r2SCAN predicts that Ba₆PdAu₂ (P2₁/c, no. 14) has a distance between the nearest barium and palladium atoms of 3.08 Å and a distance between the nearest barium and gold atoms of 3.31 Å.
r2SCAN predicts that NbPd2Cu (I4/mmm) (remark: metallic, and in good metals electrons carry most of the heat) has a ratio of bulk modulus to shear modulus of 2.95, a P-wave velocity VP of 5.31 km s⁻¹, a shear wave velocity of 2.57 km s⁻¹, a mean sound speed of 2.88 km s⁻¹, a Debye temperature TD of 351 K and a theoretical minimum κL of 0.97 W/(m K).
r2SCAN predicts that Hf₃NbAl₈ (R3m, no. 160) has a number of 5d electrons per hafnium atom in filled states of 3.2, an occupied Hf 5d band center relative to the Fermi level of -2.23 eV, a number of 4d electrons per niobium atom in filled states of 4.4, an occupied Nb 4d band center relative to the Fermi level of -2.07 eV, a number of 3p electrons per aluminum atom in filled states of 2.3 and an occupied Al 3p band center relative to the Fermi level of -4.33 eV.
r2SCAN predicts that Au3Zn5 (C2/m) has a DOS at EF of 0.14 per eV per atom.
r²SCAN+rVV10 predicts that La₃PtSe₂ (Immm, no. 71) has a distance between the nearest lanthanum and platinum atoms of 2.89 Å and a distance between the nearest lanthanum and selenium atoms of 3.06 Å.
r2SCAN predicts that Ba3Pt4In4 (Immm) has a distance between the nearest platinum and indium atoms of 2.79 Å and a distance between the nearest barium and platinum atoms of 3.15 Å.
r2SCAN predicts that Mg₂Zr₃Au₃ (P6₃/mcm, no. 193) has a formation energy of -0.53 eV atom⁻¹.
r²SCAN+U+rVV10 predicts that Rb₂NaCrBr₆ (Fm3̄m, no. 225) has a mean atoms-in-molecules (AIM) charge on Rb of 0.88 e, a mean atoms-in-molecules (AIM) charge on Na of 0.87 e, a mean atoms-in-molecules (AIM) charge on Cr of 1.52 e and a mean atoms-in-molecules (AIM) charge on Br of -0.69 e.